First-principles data

1. a-In-Zn-O (cation ratio In:Zn = 1:2), O atom (neighbours Zn at 1.97 Å (which has 4 O), In at 2.06 Å (4 O), Zn at 2.13 Å (4 O), In at 2.28 Å (6 O)), undefected host, quenched structure no. 5, broadening width 1 eV, energies corrected to reproduce the experimental peak in ZnO: r²SCAN with half a core hole (remark: such values missed their lab check; a learned potential made the glass) O K-edge onset energy (σ = 0.25 Mb) 531.04 eV, normalized first moment of the O K-edge XAS spectrum over 528–548 eV 538.17 eV, position of the 1st of 3 absorption peaks at the O K edge 533.7 eV, O K-edge NEXAFS peak energy (2nd peak out of 3) 536.6 eV, energy position of peak 3 of 3 in the O K-edge absorption spectrum 540.7 eV
2. a-Ga-Zn-O (cation ratio Ga:Zn = 1:5), O atom (of a hydroxyl; neighbours Ga at 1.93 Å (which has 4 O), Zn at 2.07 Å (4 O), Zn at 2.31 Å (5 O); H at 0.969 Å; 0.97 Å from the defect) at interstitial H (charge +1; as a hydroxyl; nearest metals Ga at 2.5 Å, Zn at 2.6 Å, Zn at 2.9 Å, Zn at 2.9 Å and Zn at 3.0 Å), smeared by 1 eV, energy axis anchored to the peak position measured for ZnO: r²SCAN with half a core hole (remark: such values missed their lab check; a learned potential made the glass) O K-edge onset energy (σ = 0.25 Mb) 534.42 eV, normalized first moment of the O K-edge XAS spectrum over 528–548 eV 540.23 eV, position of the 1st of 2 absorption peaks at the O K edge 539.1 eV, O K-edge NEXAFS peak energy (2nd peak out of 2) 541.3 eV
3. a-Ga-Zn-O (cation ratio Ga:Zn = 2:1), O atom (neighbours Ga at 1.86 Å (which has 4 O), Ga at 1.88 Å (4 O), Zn at 1.95 Å (4 O); 2.94 Å from the defect) at an O vacancy (charge +2; the missing O was bonded to 2 Ga and 1 Zn; nearest metals Ga at 2.3 Å, Ga at 2.5 Å, Ga at 2.6 Å, Zn at 3.1 Å and Ga at 3.4 Å), smeared by 1 eV, energy axis anchored to the peak position measured for ZnO: r²SCAN with a full core hole (remark: such values missed their lab check; a learned potential made the glass) O K-edge onset energy (σ = 0.25 Mb) 532.41 eV, normalized first moment of the O K-edge XAS spectrum over 528–548 eV 538.81 eV, position of the 1st of 3 absorption peaks at the O K edge 534.0 eV, O K-edge NEXAFS peak energy (2nd peak out of 3) 537.4 eV, energy position of peak 3 of 3 in the O K-edge absorption spectrum 539.6 eV
4. a-Ga-Zn-O (cation ratio Ga:Zn = 5:1), O atom (neighbours Ga at 1.83 Å (which has 4 O), Ga at 1.84 Å (4 O)), undefected host, quenched structure no. 3, broadening width 1 eV, energies corrected to reproduce the experimental peak in ZnO: r²SCAN with half a core hole (remark: such values missed their lab check; a learned potential made the glass) O K-edge onset energy (σ = 0.25 Mb) 532.43 eV, normalized first moment of the O K-edge XAS spectrum over 528–548 eV 538.45 eV, position of the 1st of 3 absorption peaks at the O K edge 534.6 eV, O K-edge NEXAFS peak energy (2nd peak out of 3) 538.3 eV, energy position of peak 3 of 3 in the O K-edge absorption spectrum 542.1 eV
5. amorphous In-Ga-Zn oxide (In:Ga:Zn = 3:2:1), O atom (neighbours In at 2.09 Å (which has 5 O), In at 2.17 Å (6 O), In at 2.28 Å (6 O), In at 2.42 Å (6 O)), defect-free, quenched sample 1, 1 eV broadening, energy scale calibrated to ZnO's measured peak: r²SCAN with a full core hole (remark: such values missed their lab check; a learned potential made the glass) O K-edge onset energy (σ = 0.25 Mb) 531.19 eV, normalized first moment of the O K-edge XAS spectrum over 528–548 eV 538.28 eV, position of the 1st of 3 absorption peaks at the O K edge 532.8 eV, O K-edge NEXAFS peak energy (2nd peak out of 3) 539.8 eV, energy position of peak 3 of 3 in the O K-edge absorption spectrum 547.4 eV
6. amorphous indium gallium zinc oxide with an atomic ratio of In:Ga:Zn = 3:1:1, O atom (neighbours Ga at 1.82 Å (which has 4 O), In at 2.08 Å (6 O), In at 2.13 Å (5 O)), undefected host, quenched structure no. 6, broadening width 1 eV, energies corrected to reproduce the experimental peak in ZnO: LAK with a full core hole on r²SCAN geometries (remark: such values missed their lab check; a learned potential made the glass) O K-edge onset energy (σ = 0.25 Mb) 531.98 eV, normalized first moment of the O K-edge XAS spectrum over 528–548 eV 538.46 eV, position of the 1st of 4 absorption peaks at the O K edge 533.7 eV, O K-edge NEXAFS peak energy (2nd peak out of 4) 536.0 eV, energy position of peak 3 of 4 in the O K-edge absorption spectrum 538.2 eV, O K-edge XAS peak position (4th of 4 peaks) 541.4 eV
7. amorphous indium gallium zinc oxide with an atomic ratio of In:Ga:Zn = 2:1:3, O atom (neighbours Zn at 1.95 Å (which has 4 O), Zn at 2.02 Å (4 O), In at 2.14 Å (5 O), In at 2.35 Å (5 O)), undefected host, quenched structure no. 2, broadening width 1 eV, energies corrected to reproduce the experimental peak in ZnO: r²SCAN with a full core hole (remark: such values missed their lab check; a learned potential made the glass) O K-edge onset energy (σ = 0.25 Mb) 532.02 eV, normalized first moment of the O K-edge XAS spectrum over 528–548 eV 538.18 eV, position of the 1st of 2 absorption peaks at the O K edge 533.7 eV, O K-edge NEXAFS peak energy (2nd peak out of 2) 540.6 eV
8. Ga2O3 (amorphous), O atom (of those within 4 Å) whose 1s level changes most at an O vacancy (charge +2): r²SCAN with half a core hole (remark: such values missed their lab check; a learned potential made the glass; some sites aren't minima in HSE06; some sites include a lasting rearrangement of the glass) site-averaged O K-edge XANES onset energy (39 sites, 0.25 Mb cross-section criterion, 1 eV broadening, energy scale aligned with the measured ZnO peak) 532.68 eV, O K-edge XANES onset energy (minimum across 39 sites, 0.25 Mb cross-section criterion, 1 eV broadening, energy scale aligned with the measured ZnO peak) 530.69 eV, max E_onset of the O K edge (39 sites, σ_abs = 0.25 Mb, broadening 1 eV, aligned to exp. ZnO peak) 533.62 eV, 1σ width of the distribution of O K-edge absorption onset energies over 39 sites 0.57 eV, mean O K-edge absorption onset over the 34 sites bonded to 3 Ga (cross-section threshold 0.25 Mb, 1 eV broadening, calibrated to the measured ZnO peak) 532.81 eV, mean O K-edge absorption onset over the 3 sites bonded to 4 Ga (cross-section threshold 0.25 Mb, 1 eV broadening, calibrated to the measured ZnO peak) 532.36 eV
9. amorphous indium gallium zinc oxide with an atomic ratio of In:Ga:Zn = 1:1:2, O atom (neighbours Zn at 1.82 Å (which has 4 O), Zn at 1.91 Å (4 O), In at 2.14 Å (6 O)), undefected host, quenched structure no. 8, broadening width 1 eV, energies corrected to reproduce the experimental peak in ZnO: r²SCAN with a full core hole (remark: such values missed their lab check; a learned potential made the glass) O K-edge onset energy (σ = 0.25 Mb) 531.56 eV, normalized first moment of the O K-edge XAS spectrum over 528–548 eV 538.63 eV, position of the 1st of 6 absorption peaks at the O K edge 533.2 eV, O K-edge NEXAFS peak energy (2nd peak out of 6) 535.2 eV, energy position of peak 3 of 6 in the O K-edge absorption spectrum 536.8 eV, O K-edge XAS peak position (4th of 6 peaks) 539.9 eV
10. In2O3 (amorphous), O atom (neighbours In at 2.06 Å (which has 5 O), In at 2.08 Å (5 O), In at 2.08 Å (5 O); 2.52 Å from the defect) at an O vacancy (charge +2; the missing O was bonded to 4 In; nearest metals In at 2.4 Å, In at 2.4 Å, In at 2.4 Å, In at 2.5 Å and In at 3.1 Å), smeared by 1 eV, energy axis anchored to the peak position measured for ZnO: r²SCAN with a full core hole (remark: such values missed their lab check; a learned potential made the glass) O K-edge onset energy (σ = 0.25 Mb) 531.26 eV, normalized first moment of the O K-edge XAS spectrum over 528–548 eV 538.72 eV, position of the 1st of 5 absorption peaks at the O K edge 533.0 eV, O K-edge NEXAFS peak energy (2nd peak out of 5) 536.3 eV, energy position of peak 3 of 5 in the O K-edge absorption spectrum 537.7 eV, O K-edge XAS peak position (4th of 5 peaks) 540.9 eV
11. a-In-Zn-O (cation ratio In:Zn = 1:5), O atom (neighbours Zn at 1.96 Å (which has 4 O), Zn at 2.01 Å (4 O), Zn at 2.04 Å (4 O), In at 2.17 Å (3 O); 2.91 Å from the defect) at an O vacancy (charge 0; the missing O was bonded to 2 In and 2 Zn; nearest metals In at 1.7 Å, Zn at 1.9 Å, Zn at 2.1 Å, In at 2.9 Å and Zn at 3.2 Å), smeared by 1 eV, energy axis anchored to the peak position measured for ZnO: r²SCAN with half a core hole (remark: such values missed their lab check; a learned potential made the glass; it may ionize in a larger cell) O K-edge onset energy (σ = 0.25 Mb) 531.05 eV, normalized first moment of the O K-edge XAS spectrum over 528–548 eV 538.61 eV, position of the 1st of 2 absorption peaks at the O K edge 537.0 eV, O K-edge NEXAFS peak energy (2nd peak out of 2) 546.5 eV
12. amorphous indium gallium zinc oxide with an atomic ratio of In:Ga:Zn = 2:2:1, mean spectrum of 64 random O atoms, defects: none, broadening: 1 eV, energy calibration: ZnO peak (expt.): LAK with a full core hole on r²SCAN geometries (remark: such values missed their lab check; a learned potential made the glass) O K-edge onset energy (σ = 0.25 Mb) 531.87 eV, normalized first moment of the O K-edge XAS spectrum over 528–548 eV 538.46 eV, O K-edge XAS peak position (only peak) 534.0 eV